Simulation summary

compound  system  theory  remark  Cl 2p3/2 BE (vs. EF, one-point calibration to experiment) [eV]
clean Ru(0001)  Cl atom (bonded to Hf) of intact adsorbed HfCl4, adsorption density 0.99 nm⁻²  r2SCAN ΔSCF on r2SCAN+rVV10 geometries  its lab check passed, but had no case like this  198.26
clean Ir(111)  Cl atom (bonded to 3 Ir of the surface) of reacted InCl3 (split into Cl2In (on Ir) and Cl (on Ir)), adsorption density 0.98 nm⁻²  RPBE ΔSCF on r2SCAN+rVV10 geometries  its lab check passed, but had no case like this; other products may be lower  198.82